Calculated properties

## Bi3Te2Se (P-3m1)
r²SCAN+rVV10 results
absorption of a small sphere in water (400 to 700 nm): 6.5 μm²/μm³
absorption of a small sphere in water (700 to 1350 nm): 1.8 μm²/μm³

## Zn3CoFe8O16 (P-4m2, no. 115)
r²SCAN+U shifted to the HSE06 gap results
refractive index at 589 nm (across c): 2.28
refractive index at 589 nm (along c): 2.30